DFT results

We ran r²SCAN+rVV10 on BrCl (C2/m) and found that its total magnetic moment per atom is 0.00 μB/atom.

When InO(OH) (Pmn21) is calculated with r²SCAN+rVV10, the total magnetic moment per atom is 0.00 μB/atom.

When CaCo2O4 (P21/m) is calculated with r²SCAN+U, the total magnetic moment per atom is 0.00 μB/atom.

When Fe2BrF5 (Cmmm) is calculated with r²SCAN+rVV10, the total magnetic moment per atom is 0.00 μB/atom.

We ran PBE on LaGeTe (I4/mmm) and found that its total magnetic moment per atom is 0.00 μB/atom.

When RbOs2O6 (Fd-3m) is calculated with PBE, the total magnetic moment per atom is 0.00 μB/atom.

When PbFe2Te4 (C2/m) is calculated with r²SCAN+rVV10, the total magnetic moment per atom is 0.00 μB/atom.

When BaSnS2 (R-3m) is calculated with r²SCAN+rVV10, the total magnetic moment per atom is 0.00 μB/atom.

When Li2Cr3VO8 (P4332) is calculated with r²SCAN+U, the total magnetic moment per atom is 0.00 μB/atom.

When PdSeO3 (P21/m) is calculated with PBE, the total magnetic moment per atom is 0.00 μB/atom.

We ran HSE06 on LiGeBO3 (P21) and found that its total magnetic moment per atom is 0.00 μB/atom.

When SrSb2 (P21/m) is calculated with r²SCAN, the total magnetic moment per atom is 0.00 μB/atom.

We ran r²SCAN+U+rVV10 on WTcCl6 (C2/m) and found that its total magnetic moment per atom is 0.00 μB/atom.

When C14 Laves phase KAu2 is calculated with PBE, the total magnetic moment per atom is 0.00 μB/atom.

When Cs2PtP2 (Cmcm) is calculated with r²SCAN, the total magnetic moment per atom is 0.00 μB/atom.

When Ba2Lu6S11 (C2/m) is calculated with r²SCAN+rVV10, the total magnetic moment per atom is 0.00 μB/atom.

When Li2Te (P63/mmc) is calculated with r²SCAN+D4, the total magnetic moment per atom is 0.00 μB/atom.

When ScAu2Al (Fm-3m) is calculated with r²SCAN, the total magnetic moment per atom is 0.00 μB/atom.

We ran r²SCAN+rVV10 on Na2FeCuAs2 (Ibam) and found that its total magnetic moment per atom is 0.00 μB/atom.

We ran r²SCAN+rVV10 on Li3CaVN3 (C2/m) and found that its total magnetic moment per atom is 0.00 μB/atom.

We ran r²SCAN on ZnReCl6 (Fm-3m) and found that its total magnetic moment per atom is 0.00 μB/atom.

When Rb2AgCuBr6 (I4/mmm) is calculated with r²SCAN+rVV10, the total magnetic moment per atom is 0.00 μB/atom.

When PtSi2As2 (P21) is calculated with r²SCAN+rVV10, the total magnetic moment per atom is 0.00 μB/atom.

We ran r²SCAN+rVV10 on Mn2SiSe4 (Pnma) and found that its total magnetic moment per atom is 0.00 μB/atom.